LiPa8S17 in C2/m; DFT (r2SCAN); calculated E_g (insulating spin channel) 1.86 eV